Formula  Space group  Functional  Bulk modulus B [GPa]
NaTiS4  P21/c  r2SCAN+rVV10  30